DFT results

| compound | symmetry | system | functional | remark | result |
|---|---|---|---|---|---|
| tetragonal Ir4CuGa3 | I4/mmm, No. 139 | - | HSE06 | - | calculated E_gap 0.0 eV |
| tetragonal HfCu4Zn4 | I4/mmm, No. 139 | - | HSE06 | doubtful: it includes the strain energy of another functional's geometry | ΔEf -0.1 eV/atom |
| monoclinic CrFe5Ni6 | C2/m, No. 12 | neutral Ni on the Fe site (next to 4 Fe and 8 Ni), supercell size: 24 atoms | r2SCAN | - | electronic density of states near the Fermi level (within about 0.4 eV) 0.747 states/eV per atom; spin polarization near EF -26.96 %; total magnetic moment per cell 40.24 μB; largest single-site spin moment (m_max) 3.105 μB |
| (11-20) rhombohedral MnNiF6 surface | R-3, No. 148 | slab thickness = 7.4 Å | r2SCAN | - | calculated E_gap 0.0 eV |